formula  space group  case  theory  result
AlIn6P5Sb2  R3m, #160  -  MACE-MPA-0+D3(BJ) (machine-learned potential)  formation energy -0.11 eV/atom
AlAu2Ca  P63/mmc, #194  lattice fixed to that of CaCu2Al  PBEsol  electronic density of states near the Fermi level (within about 0.2 eV) 0.380 states/eV per atom